crystal; symmetry; case; theory; remark; DOS near E_F (about ±0.4 eV) [states/eV per atom]
ordered In0.8Ga0.2Sb; No. 160; neutral Sb monovacancy (V_{Sb}) (site 2 of 5), calculated in a cell of 30 atoms; r²SCAN; -; 0.190
Hf3CN2; P-3m1; S substituting for N, 1 in 8; r²SCAN; -; 0.243
TaSi5Ge6; P-4m2; neutral Si-on-Ge antisite (site 1 of 3), 24-atom cell; PBEsol; -; 0.332
Hf2TeSe3; P-3m1; Nb substituting for Hf (next to 4 Se and 2 Te), 8.33% Nb; rev-vdW-DF2; doubtful; 0.211